Task: estimate the HSE06@PBE result for trigonal MgGe2ZrO5 [No. 156] (-0.75% biaxial strain parallel to (0001)).
Answer: calculated lowest direct band-gap energy E_dir 2.577 eV

Task: estimate the PBEsol result for R8 Si (-1% biaxial strain parallel to (0001)).
Answer: unit-cell edge length a 9.275 angstrom, c-axis length 5.640 angstrom, ρ_calc 2.664 g/cm^3, average nearest-neighbour interatomic distance 2.343 angstrom, minimum distance from Si to its nearest neighbors 2.343 angstrom and maximum first-shell Si–neighbour separation r_max 2.415 angstrom
Experiment gives unstrained Si (Fd-3m) a density of 2.33 g/cm³ (bulk).

Task: estimate the MACE-MPA-0 (machine-learned potential) result for orthorhombic NaCdHBr2 [No. 47].
Answer: V/N 23.0 Å³ per atom

Q: What does PBE+D3(BJ) give for trigonal WTaS3Te [No. 156]?
A: The electronic density of states near the Fermi level (within about 0.2 eV) is 0.427 states/eV per atom.

Task: estimate the PET-OMAD-S (machine-learned potential) result for rhombohedral YSc2In2N5 [No. 160] (under uniaxial strain of +1.5% in the [11-20] direction).
Answer: V/N 12.4 Å³ per atom

Task: estimate the PBE result for monoclinic CoRu3Si4 [No. 6] (under uniaxial strain of -1.5% in the [100] direction).
Answer: V/N 13.2 Å³ per atom

Q: What does PBEsol give for PdAu [R-3m] (+2.25% biaxial strain in the (0001) plane)?
A: The V/N is 16.1 Å³ per atom.

Task: estimate the PBEsol result for rhombohedral In2NP [No. 166].
Answer: electronic density of states near the Fermi level (within about 0.2 eV) 0.289 states/eV per atom

Q: What does PET-OMAD-S (machine-learned potential) give for NaCl-type TlBr (remark: without LO-TO splitting)?
A: The highest Γ-point phonon frequency is 60 cm⁻¹.
Experimentally, TlBr (CsCl type, Pm-3m) has a zone-centre TO phonon of 5.6 meV, or 45.2 cm⁻¹ (4 K).

Task: estimate the PBE result for GeSi5 [Pmma] (at 4.5 GPa).
Answer: maximum first-shell Ge–neighbour separation r_max 2.385 angstrom and ΔV/V_0 -4.695 %

Task: estimate the PBE result for Ga2AsSb [P-4m2].
Answer: V/N 21.8 Å³ per atom

Task: estimate the rVV10 result for trigonal SnReS3Se [No. 156].
Answer: Fermi-level density of states 0.401 states/eV per atom, spin polarisation near the Fermi level 73.29 % and largest local magnetic moment (spin contribution) 0.833 Bohr magnetons

Task: estimate the PET-OMat-S (machine-learned potential) result for rhombohedral Ga4AlP2As3 [No. 160].
Answer: V/N 22.6 Å³ per atom

Task: estimate the GFN1-xTB (tight binding) result for orthorhombic CoNi3Si8 [No. 65] (ε = +3% along [001], all other strain components zero).
Answer: strain energy 6.348 meV per atom and longitudinal stress in uniaxial tension (+) or compression (−) 4.070 GPa

Q: What does PBE+U give for tetragonal EuHg2Cd2 [No. 136]?
A: The unit-cell edge length a is 10.26 angstrom and the c-axis length is 5.192 angstrom.

Task: estimate the LDA result for tetragonal CsPbFBr2 [No. 123].
Answer: CBM effective mass 0.20 mₑ

Task: estimate the PBE+rVV10L result for trigonal ScGe2SbTe5 [No. 156].
Answer: calculated lowest direct band-gap energy E_dir 0.469 eV

Task: estimate the PBE result for trigonal GeSi3C3Sn [No. 156].
Answer: electronic density of states near the Fermi level (within about 0.2 eV) 0.162 states/eV per atom

Task: estimate the LDA+U result for quadruple perovskite CaCu3Ru4O12.
Answer: electronic density of states near the Fermi level (within about 0.4 eV) 0.786 states/eV per atom, spin polarisation near the Fermi level 14.87 % and largest local magnetic moment (spin contribution) 0.305 Bohr magnetons

Task: estimate the PBEsol result for tetragonal K2SbNbO6 [No. 123] (-1.6% biaxial strain parallel to (001)).
Answer: lattice strain perpendicular to the (001) planes 0.576 %

Task: estimate the PET-MAD-S 1.6 (machine-learned potential) result for trigonal GeTa2C2Sn [No. 156].
Answer: Hill-averaged shear modulus G_H 39.74 GPa, Hill-averaged Young's modulus 109.0 GPa, elastic modulus C11 181.9 GPa, elastic modulus C12 98.48 GPa, elastic modulus C13 126.8 GPa and elastic modulus C33 223.8 GPa

Task: estimate the r2SCAN result for tetragonal Ba2NbTiO6 [No. 123].
Answer: lowest ω_opt(Γ) (< 0 if imaginary) 102.3 cm⁻¹

Task: estimate the revPBE result for tetragonal InGa6AlN8 [No. 111] (+2.4% equibiaxial strain in (001), other strain components zero).
Answer: calculated lowest direct band-gap energy E_dir 1.270 eV

Q: What does r2SCAN give for orthorhombic TiTaSiGe [No. 47]?
A: The unit-cell edge length a is 3.599 angstrom, the lattice parameter b is 4.647 angstrom, the c-axis length is 7.518 angstrom, the ρ_calc is 8.702 g/cm^3, the average nearest-neighbour interatomic distance is 2.588 angstrom and the minimum distance from Ta to its nearest neighbors is 2.628 angstrom.

Q: What does r2SCAN give for trigonal InGaNAs [No. 156]?
A: The electronic density of states near the Fermi level (within about 0.2 eV) is 0.215 states/eV per atom.

Q: What does PBEsol+U give for monoclinic HfZrGe2O8 [No. 3]?
A: The calculated lowest direct band-gap energy E_dir is 3.190 eV.

Task: estimate the PET-OMAD-S (machine-learned potential) result for tetragonal Ge3C [No. 115].
Answer: lowest ω_opt(Γ) (< 0 if imaginary) 117.0 cm⁻¹

Task: estimate the PBEsol result for rhombohedral Rb2ClI [No. 166] (remark: without LO-TO splitting).
Answer: highest Γ-point phonon frequency 112 cm⁻¹

Task: estimate the PBEsol result for Ge7Si3 [R3m] (-3% uniaxial strain along [11-20], other dimensions held).
Answer: average nearest-neighbour interatomic distance 2.384 angstrom, minimum distance from Ge to its nearest neighbors 2.378 angstrom and maximum first-shell Ge–neighbour separation r_max 2.442 angstrom

Task: estimate the PET-OMAD-S (machine-learned potential) result for monoclinic HfTi3N4 [No. 12] (-3% biaxial strain parallel to (100)).
Answer: V/N 9.5 Å³ per atom

Q: What does LDA give for rhombohedral PtPd [No. 166]?
A: The electronic density of states near the Fermi level (within about 0.2 eV) is 2.002 states/eV per atom and the average Fermi velocity is 3.138 10⁵ m/s.

Q: What does PBEsol give for natroxalate (NaCO2)?
A: The CBM effective mass is 3.02 mₑ.